Computed values

PBEsol run on AgTePS (Cc), As substituting for S (next to 2 P), 12.5% As finished: unit cell dimension a = 13.13 Å, b-axis length = 4.282 Å, unit-cell parameter c = 12.73 Å, ⟨d_NN⟩ (dopant site, 2-fold coordination) = 2.356 Å, volumetric strain based on volume per atom = -1.638 %
PET-OMat-S (machine-learned potential) run on gamma-LiFeO₂(001) surface, film thickness 6.3 Å (remark: not the ground state) finished: surface energy σ = 0.86 J m-2
PBEsol run on LuN(001) surface (Fm3̄m, #225), film thickness 11.7 Å finished: work function φ = 3.16 eV
LDA run on zincblende GaP(110) surface, film thickness 11.7 Å finished: surface energy σ = 1.01 J m-2; vs lab value: surface energy = 1.9 J/m² (zinc-blende, (110) face)
r2SCAN run on Sn2S3Te (Ima2), N substituting for S (site 1 of 2), 1 in 12 finished: unit cell dimension a = 7.293 Å, b-axis length = 10.88 Å, unit-cell parameter c = 7.526 Å, ⟨d_NN⟩ (dopant site, 3-fold coordination) = 2.124 Å, volumetric strain based on volume per atom = -5.113 %
PET-OMat-S (machine-learned potential) run on CaMnBi₂(100) surface (P4/nmm, #129), film thickness 4.6 Å (remark: not the ground state) finished: surface energy σ = 0.42 J m-2
PET-OMat-S (machine-learned potential) run on Rb₂AgInCl₆ double perovskite finished: volume per atom = 29.4 Å3/atom
PBE run on InAlSbBi(112̄0) surface (R3m, #160), film thickness 4.6 Å finished: ionization energy = 4.74 eV
PBE run on CsAg3S2 (C2/m), Cl substituting for S (site 1 of 2), 25% Cl finished: calculated energy of the lowest unoccupied state relative to the highest occupied state = 0.000 eV
PBE+D4 run on Al5InSb6 (P31m), (10-10) surface, 6.5 Å film finished: EA = 4.49 eV
PBE+D3(BJ) run on WSeS (C2/m, #12), sheet, N = 3 layers finished: ionization energy = 4.94 eV
PBE run on FeB (Cmcm), (001) surface, 5.9 Å film finished: mean density of states in a window of roughly ±0.2 eV centred on E_F = 0.776 states/eV per atom, DOS spin polarization near E_F = -51.73 %, maximum site-projected spin moment = 1.663 Bohr magnetons
PET-MAD-S 1.6+D3(BJ) (machine-learned potential) run on WMoSe₃Te (Pmc2₁, #26), sheet, layer count 1 finished: cleaving energy = 0.43 J m-2
HSE06 run on MgS2 (R-3m), (11-20) surface, 5.9 Å film finished: EA = 3.30 eV
PBE run on Pb₂PF(112̄0) surface (R3̄m, #166), film thickness 4.2 Å finished: ionization energy = 4.09 eV
PBE run on ε-FeSi (P213), (001) surface, 11.1 Å film (remark: doubtful) finished: work function φ = 4.56 eV